Calculated properties

WC gives hexagonal MoP a DOS within ~0.2 eV of EF of 0.384 states/eV per atom and an average Fermi velocity of 6.291 10⁵ m/s.
revPBE predicts that NbTaC2 [P4/mmm] has a DOS within ~0.2 eV of EF of 0.335 states/eV per atom and an average Fermi velocity of 8.673 10⁵ m/s.
PBE predicts that a (001) film of TaC (about 11 Å thick, with Nb for the outermost Ta) has a DOS within ~0.2 eV of EF of 0.337 states/eV per atom.
LDA gives a (001)-oriented film of CoO (thickness ≈ 12 Å, Mn substituted for the outermost Co) a DOS within ~0.2 eV of EF of 1.382 states/eV per atom, a near-EF spin polarization of -51.03 % and a largest single-site spin moment (m_max) of 4.057 μB.